{"formula": "Fe3RhGe4", "sg": "R3, rhombohedral", "xc": "r2SCAN", "largest atom-resolved magnetic moment [Bohr magnetons]": 2.23, "μ_0M [T]": 0.00, "absolute spin polarisation at the Fermi level [%]": 0.00, "E(lowest non-FM order) − E(FM) [meV per magnetic atom]": -27}
{"formula": "Hf2Co3IrIn2", "sg": "Pn-3m, cubic", "xc": "r2SCAN", "largest atom-resolved magnetic moment [Bohr magnetons]": 1.50, "μ_0M [T]": 0.00, "absolute spin polarisation at the Fermi level [%]": 0.00, "E(lowest non-FM order) − E(FM) [meV per magnetic atom]": -83}
{"formula": "Bi2CrS4", "sg": "P21/m", "xc": "r2SCAN+rVV10", "remark": "the magnetic order is undecided", "largest atom-resolved magnetic moment [Bohr magnetons]": 2.79, "μ_0M [T]": 0.04, "absolute spin polarisation at the Fermi level [%]": 53, "E(lowest non-FM order) − E(FM) [meV per magnetic atom]": 0.0}
{"formula": "NiP2O6", "sg": "C2/c", "xc": "r2SCAN", "largest atom-resolved magnetic moment [Bohr magnetons]": 1.70, "μ_0M [T]": 0.00, "E(lowest non-FM order) − E(FM) [meV per magnetic atom]": -4}